Na3WO3F3 (R3), under uniaxial strain of -1.2% in the [0001] direction by r²SCAN => mean ε_trans 0.299 %
InSbS4 (P2/m), -1.5% uniaxial deformation along [010], cell otherwise fixed by HSE06+D3 => calculated VBM–CBM gap 1.14 eV
ScRhCuAu (Pmmm) by PET-MAD-S 1.6 (machine-learned potential) => VRH shear modulus G 69.90 GPa, polycrystalline Young's modulus (Hill) 180.8 GPa, polycrystalline Poisson's ratio ν (Hill average) 0.294, polycrystalline longitudinal sound velocity 4.639 km s⁻¹, transverse acoustic velocity vT in polycrystalline form 2.507 km s⁻¹, Debye temperature from elastic constants 336.0 K
Cd4SnSe3Te2 (R3m) by r²SCAN => lowest optical-branch frequency at the BZ center (negative for an imaginary mode) 26.84 cm⁻¹
Hg3Sb2AsP3 (Cm) by vdW-DF3-opt2 => calculated VBM–CBM gap 0.00 eV
Ga2PSb (Cm) by PET-OMAD-S (machine-learned potential) => V/N 23.9 Å^3/atom
AlB3N4 (P-43m), -1.5% uniaxial strain along [110], other dimensions held by HSE => calculated VBM–CBM gap 4.85 eV
Zn5Ga2S8 (I-4m2) by r²SCAN (remark: without LO-TO splitting) => maximum zone-center phonon frequency (no LO-TO splitting) 371 cm⁻¹
MgHfIrGa (F-43m) by DD-r2SCANH => calculated Eg (direct) 1.710 eV
Al6GaP4As3 (R3m) by r²SCAN => formation energy -0.67 eV/atom
GeSc2STe3 (R3m), -0.5% biaxial strain in the (0001) plane by OFR2 => density of electronic states g(E) within roughly 0.2 eV on either side of the Fermi level 0.253 states/eV per atom
Mn3Ga2Al (Cmmm) by mBEEF (remark: doubtful: it includes the strain energy of another functional's geometry) => formation energy -0.23 eV/atom
K2AlH5 (P4/mmm) by r²SCAN => static relative permittivity 6.4
TlCdRhCl6 (P312), -1% biaxial strain parallel to (10-10) by HSE (remark: without LO-TO splitting) => maximum zone-center phonon frequency (no LO-TO splitting) 318 cm⁻¹
VRuIrGa (F-43m) by HSE => density of electronic states g(E) within roughly 0.2 eV on either side of the Fermi level 0.518 states/eV per atom, spin polarisation in the vicinity of the Fermi level 95.86 %, VRH shear modulus G 147.3 GPa, polycrystalline Young's modulus (Hill) 374.3 GPa, elastic constant C11 443.4 GPa, elastic constant C12 185.7 GPa
YIrCoSi2 (I-4m2) by AM05 => density of electronic states g(E) within roughly 0.2 eV on either side of the Fermi level 0.423 states/eV per atom
Sc2HfLi (P4/mmm) by GGA-PBEsol => V/N 22.2 Å^3/atom
NaAgHgGeSSe3 (P1) by r²SCAN => calculated VBM–CBM gap 0.66 eV
AcSCl (F-43m), +1% biaxial strain parallel to (111) by BEEF-vdW (remark: without LO-TO splitting) => maximum zone-center phonon frequency (no LO-TO splitting) 213 cm⁻¹
NaCuAl2Se4 (I-4) by r²SCAN => V/N 23.9 Å^3/atom
La3CoSn (Pm-3m), +1.6% biaxial strain parallel to (111) by r²SCAN (remark: without LO-TO splitting) => maximum zone-center phonon frequency (no LO-TO splitting) 119 cm⁻¹
ScPd2Zn3 (P6/mmm) by TM => density of electronic states g(E) within roughly 0.2 eV on either side of the Fermi level 0.577 states/eV per atom
thallium antimony telluride (R3m) by GGA-PBEsol (remark: doubtful: the gap is so narrow that the bands may be crossed or inverted) => calculated Eg (direct) 0.145 eV
RaMg2SeS2 (Immm) by GGA-PBEsol => highest Γ-point phonon frequency of the simulation cell 313.6 cm⁻¹, enthalpy of mixing ΔH_mix from the Immm end members RaMg2S3 and RaMg2Se3 -4.474 meV/atom
BaAg2AuZn (I4mm) by HSE => calculated VBM–CBM gap 0.00 eV
MgPtCuGa (F-43m) by revTPSS => density of electronic states g(E) within roughly 0.2 eV on either side of the Fermi level 0.297 states/eV per atom, mean carrier speed at the Fermi energy 10.75 10⁵ m/s
Y2LaCu (P4mm) by PET-OMat-S (machine-learned potential) (remark: without LO-TO splitting) => maximum zone-center phonon frequency (no LO-TO splitting) 129 cm⁻¹
BeHg3S4 (I-42m), +1% biaxial strain parallel to (001) by GW (G0W0@r2SCAN) => calculated Eg (direct) 1.310 eV
K2HfI6 (R-3) by vdW-DF => calculated VBM–CBM gap 2.27 eV
SrZnSb (C2/m) by r2SCAN+SOC => V/N 29.6 Å^3/atom
Ta2Nb3Mn (R-3m) by MACE-MPA-0 (machine-learned potential) => VRH shear modulus G 53.13 GPa, polycrystalline Young's modulus (Hill) 145.4 GPa, elastic constant C11 298.7 GPa, elastic constant C12 155.3 GPa, elastic constant C13 148.8 GPa, elastic constant C33 197.8 GPa
Al3BN2P2 (Cm) by HSE (remark: without LO-TO splitting) => maximum zone-center phonon frequency (no LO-TO splitting) 782 cm⁻¹